formula & symmetry & case & method & remark & result \\
\hline
Ti3Mg & Pm-3m & - & DFT (r2SCAN) & - & density 3.883 g/cc; average nearest-neighbour interatomic distance 2.939 Å; cell parameter a 4.156 Å; ⟨d⟩ from the Mg site to its 12 NNs 2.939 Å \\
Ca2TeF2 & No. 164 & -0.5% biaxial strain in the (11-20) plane & r2SCAN+SOC & - & volume 20.8 Å³/atom \\
Hf3VFe4 & No. 123 & - & DFT-PBEsol & - & elastic constant C44 57.40 GPa; Poisson's ratio (Voigt–Reuss–Hill average) 0.335; polycrystalline longitudinal sound velocity 4.887 km/s; polycrystalline shear wave velocity 2.434 km/s; Debye characteristic temperature from elastic data 337.2 K \\
Ag2HgPbSe4 & No. 31 & - & DFT (r2SCAN) & - & density 6.725 g/cc; average nearest-neighbour interatomic distance 2.635 Å; cell parameter a 8.634 Å; lattice constant b 7.524 Å; unit cell dimension c 7.141 Å; ⟨d⟩ from the Pb site to its 4 NNs 2.683 Å \\
ScNi2TaO6 & No. 146 & - & CHGNet 0.3.0 (machine-learned potential) & - & elastic constant C44 55.56 GPa; Poisson's ratio (Voigt–Reuss–Hill average) 0.327; polycrystalline longitudinal sound velocity 5.596 km/s; polycrystalline shear wave velocity 2.838 km/s; Debye characteristic temperature from elastic data 424.0 K \\
CaNi3SiGe3O12 & No. 148 & - & PBEsol+DMFT & - & largest local d moment surviving at long times in the paramagnet 1.881 μB; largest equal-time local magnetic moment of any d shell 1.913 μB \\
PdAuIn4 & P4/mmm & - & DFT (LDA) & doubtful: it includes the strain energy of another functional's geometry & formation energy -0.34 eV per atom \\
CrCoPt2 & P4/mmm & +4.5% biaxial strain in the (001) plane, other dimensions held & DFT-PBEsol & doubtful & density of states N(E) averaged over approximately E_F ± 0.2 eV 1.221 states/eV per atom; Fermi velocity averaged over the Fermi surface 2.342 10⁵ m/s; spin polarisation near the Fermi level 92.19 %; largest on-site spin moment 2.888 μB; strain energy per atom 78.36 meV/atom; mean in-plane normal stress in the tension-positive convention 18.39 GPa \\
Nb3Mn5Co3Zn & P3m1 & - & SevenNet-l3i5 (machine-learned potential) & - & formation energy -0.15 eV per atom \\
NbPtSi & No. 74 & - & DFT (r2SCAN) & - & computed energy gap 0.00 eV \\
Hf2CS MAX phase & - & - & DFT-PBEsol & - & volume 14.5 Å³/atom \\
IrAuCu4 & No. 47 & - & PET-OMat-S (machine-learned potential) & - & formation energy 0.06 eV per atom \\